At the rev-vdW-DF2 level, ZrWSn2S4 in P-6m2 (+0.75% biaxial strain in the (0001) plane) shows a volume per atom of 22 Å³/atom.

According to PET-OMAD-S (machine-learned potential), AlSc2GaN4 in C2/m, monoclinic has a K0 of 226 GPa.

At the PBE level, SnGeSi in P3m1 (+2.4% uniaxial strain along [0001]) shows an average DOS within approximately ±0.2 eV of the Fermi level of 0.054 states/eV per atom, a strain energy Es of 5.087 meV atom⁻¹ and an applied uniaxial stress (σ > 0 for tension) of 2.574 GPa.

According to mBJ, MgZn2O3 in Imm2, orthorhombic (under an applied pressure of 5 GPa) (remark: doubtful) has a reciprocal of the direction-averaged inverse hole effective mass of 1.232 m_0.

According to mBJ, BaNCOCl in P2_1/m, monoclinic (remark: doubtful) has a reciprocal of the direction-averaged inverse hole effective mass of 6.668 m_0.

According to AM05, CdZnTe2 in R3m, rhombohedral has a volume per atom of 31 Å³/atom.

At the PBEsol level, zinc blende gallium antimonide shows a mass density of 5.569 g/cm^3, a mean NN distance of 2.647 Å, an a-axis length of 6.113 Å and an average of the 4 shortest interatomic distances from the Sb site of 2.647 Å. Measurements on it find a density of 5.62 g/cm³ (298 K) and a = 6.095 Å (298 K).

According to PBE, Co2ZnO3 in C2/m, monoclinic (spin-unpolarized) has a volume per atom of 9 Å³/atom.